Computed values

With G0W0@ωB97X-D3(BJ)//ωB97X-D3(BJ), we obtain for gaseous SiF(OEt) (name: ethoxofluorosilicon) an electron binding energy of occupied level 1, numbered downward from the highest with degenerate levels taken together of 10.1 eV, an electron binding energy of occupied level 2, numbered downward from the highest with degenerate levels taken together of 11.7 eV, an electron binding energy of occupied level 3, numbered downward from the highest with degenerate levels taken together of 12.1 eV, an electron binding energy of occupied level 4, numbered downward from the highest with degenerate levels taken together of 13.8 eV, an electron binding energy of occupied level 5, numbered downward from the highest with degenerate levels taken together of 14.2 eV and an electron binding energy of occupied level 6, numbered downward from the highest with degenerate levels taken together of 15.1 eV.

Calculations on gaseous Ti(NMe2)2(OH) (name: bis(dimethylamido)(hydroxo)titanium) with G0W0@ωB97X-D3(BJ)//ωB97X-D3(BJ) (remark: not checked against measurements) yield an electron binding energy of occupied level 1, numbered downward from the highest with degenerate levels taken together of 6.6 eV, an electron binding energy of occupied level 2, numbered downward from the highest with degenerate levels taken together of 8.2 eV, an electron binding energy of occupied level 3, numbered downward from the highest with degenerate levels taken together of 8.4 eV, an electron binding energy of occupied level 4, numbered downward from the highest with degenerate levels taken together of 10.7 eV, an electron binding energy of occupied level 5, numbered downward from the highest with degenerate levels taken together of 10.7 eV and an electron binding energy of occupied level 6, numbered downward from the highest with degenerate levels taken together of 11.2 eV.

With G0W0@ωB97X-D3(BJ)//ωB97X-D3(BJ), we obtain for gaseous AlH(NEtMe2) (name: (ethyldimethylamine)hydridoaluminium) an electron binding energy of occupied level 1, numbered downward from the highest with degenerate levels taken together of 6.6 eV.

With G0W0@ωB97X-D3(BJ)//ωB97X-D3(BJ), we obtain for gaseous Ru(NMe2) (name: (dimethylamido)ruthenium) (remark: not checked against measurements) an electron binding energy of occupied level 1, numbered downward from the highest with degenerate levels taken together of 6.7 eV, an electron binding energy of occupied level 2, numbered downward from the highest with degenerate levels taken together of 6.8 eV, an electron binding energy of occupied level 3, numbered downward from the highest with degenerate levels taken together of 6.8 eV, an electron binding energy of occupied level 4, numbered downward from the highest with degenerate levels taken together of 7.9 eV, an electron binding energy of occupied level 5, numbered downward from the highest with degenerate levels taken together of 8.1 eV and an electron binding energy of occupied level 6, numbered downward from the highest with degenerate levels taken together of 8.9 eV.

Calculations on gaseous Rh(CO)(PMe3) (name: carbonyl(trimethylphosphine)rhodium) with G0W0@ωB97X-D3(BJ)//ωB97X-D3(BJ) (remark: not checked against measurements) yield an electron binding energy of occupied level 1, numbered downward from the highest with degenerate levels taken together of 6.5 eV, an electron binding energy of occupied level 2, numbered downward from the highest with degenerate levels taken together of 7.1 eV, an electron binding energy of occupied level 3, numbered downward from the highest with degenerate levels taken together of 7.8 eV, an electron binding energy of occupied level 4, numbered downward from the highest with degenerate levels taken together of 7.9 eV, an electron binding energy of occupied level 5, numbered downward from the highest with degenerate levels taken together of 8.2 eV and an electron binding energy of occupied level 6, numbered downward from the highest with degenerate levels taken together of 8.5 eV.

With G0W0@ωB97X-D3(BJ)//ωB97X-D3(BJ), we obtain for gaseous ZrCl3(OiPr) (name: trichloro(isopropoxo)zirconium) (remark: not checked against measurements) an electron binding energy of occupied level 1, numbered downward from the highest with degenerate levels taken together of 11.4 eV, an electron binding energy of occupied level 2, numbered downward from the highest with degenerate levels taken together of 11.6 eV, an electron binding energy of occupied level 3, numbered downward from the highest with degenerate levels taken together of 12.0 eV, an electron binding energy of occupied level 4, numbered downward from the highest with degenerate levels taken together of 12.2 eV, an electron binding energy of occupied level 5, numbered downward from the highest with degenerate levels taken together of 12.5 eV and an electron binding energy of occupied level 6, numbered downward from the highest with degenerate levels taken together of 13.0 eV.

With G0W0@ωB97X-D3(BJ)//ωB97X-D3(BJ), we obtain for gaseous CH3CO (name: acetyl radical) (remark: not checked against measurements) an electron binding energy of occupied level 1, numbered downward from the highest with degenerate levels taken together of 8.6 eV, an electron binding energy of occupied level 2, numbered downward from the highest with degenerate levels taken together of 13.1 eV, an electron binding energy of occupied level 3, numbered downward from the highest with degenerate levels taken together of 14.2 eV, an electron binding energy of occupied level 4, numbered downward from the highest with degenerate levels taken together of 15.7 eV, an electron binding energy of occupied level 5, numbered downward from the highest with degenerate levels taken together of 16.1 eV and an electron binding energy of occupied level 6, numbered downward from the highest with degenerate levels taken together of 16.3 eV.

With G0W0@ωB97X-D3(BJ)//ωB97X-D3(BJ), we obtain for gaseous NbOF2 (name: difluorooxoniobium) (remark: not checked against measurements) an electron binding energy of occupied level 1, numbered downward from the highest with degenerate levels taken together of 9.1 eV, an electron binding energy of occupied level 2, numbered downward from the highest with degenerate levels taken together of 12.8 eV, an electron binding energy of occupied level 3, numbered downward from the highest with degenerate levels taken together of 13.1 eV, an electron binding energy of occupied level 4, numbered downward from the highest with degenerate levels taken together of 13.3 eV, an electron binding energy of occupied level 5, numbered downward from the highest with degenerate levels taken together of 15.3 eV and an electron binding energy of occupied level 6, numbered downward from the highest with degenerate levels taken together of 15.7 eV.

Calculations on gaseous MnI(CO)2 (name: dicarbonyliodomanganese) with G0W0@ωB97X-D3(BJ)//ωB97X-D3(BJ) (remark: not checked against measurements) yield an electron binding energy of occupied level 1, numbered downward from the highest with degenerate levels taken together of 7.1 eV, an electron binding energy of occupied level 2, numbered downward from the highest with degenerate levels taken together of 8.4 eV, an electron binding energy of occupied level 3, numbered downward from the highest with degenerate levels taken together of 9.0 eV, an electron binding energy of occupied level 4, numbered downward from the highest with degenerate levels taken together of 9.1 eV, an electron binding energy of occupied level 5, numbered downward from the highest with degenerate levels taken together of 9.4 eV and an electron binding energy of occupied level 6, numbered downward from the highest with degenerate levels taken together of 10.1 eV.

Calculations on gaseous SiEt(NMe2)3 (name: tris(dimethylamino)(ethyl)silane) with G0W0@ωB97X-D3(BJ)//ωB97X-D3(BJ) yield an electron binding energy of occupied level 1, numbered downward from the highest with degenerate levels taken together of 7.9 eV, an electron binding energy of occupied level 2, numbered downward from the highest with degenerate levels taken together of 8.3 eV, an electron binding energy of occupied level 3, numbered downward from the highest with degenerate levels taken together of 9.0 eV, an electron binding energy of occupied level 4, numbered downward from the highest with degenerate levels taken together of 10.7 eV, an electron binding energy of occupied level 5, numbered downward from the highest with degenerate levels taken together of 12.0 eV and an electron binding energy of occupied level 6, numbered downward from the highest with degenerate levels taken together of 12.1 eV.

With G0W0@ωB97X-D3(BJ)//ωB97X-D3(BJ), we obtain for gaseous Si(NH2)(OMe)2 (name: amidodimethoxosilicon) (remark: not checked against measurements) an electron binding energy of occupied level 1, numbered downward from the highest with degenerate levels taken together of 7.9 eV, an electron binding energy of occupied level 2, numbered downward from the highest with degenerate levels taken together of 10.3 eV, an electron binding energy of occupied level 3, numbered downward from the highest with degenerate levels taken together of 10.8 eV, an electron binding energy of occupied level 4, numbered downward from the highest with degenerate levels taken together of 11.0 eV, an electron binding energy of occupied level 5, numbered downward from the highest with degenerate levels taken together of 11.3 eV and an electron binding energy of occupied level 6, numbered downward from the highest with degenerate levels taken together of 11.8 eV.

Calculations on gaseous CoCl2(py) (name: dichloro(pyridine)cobalt) with G0W0@ωB97X-D3(BJ)//ωB97X-D3(BJ) (remark: not checked against measurements) yield an electron binding energy of occupied level 1, numbered downward from the highest with degenerate levels taken together of 9.7 eV, an electron binding energy of occupied level 2, numbered downward from the highest with degenerate levels taken together of 10.0 eV, an electron binding energy of occupied level 3, numbered downward from the highest with degenerate levels taken together of 10.1 eV, an electron binding energy of occupied level 4, numbered downward from the highest with degenerate levels taken together of 10.3 eV, an electron binding energy of occupied level 5, numbered downward from the highest with degenerate levels taken together of 10.4 eV and an electron binding energy of occupied level 6, numbered downward from the highest with degenerate levels taken together of 10.8 eV.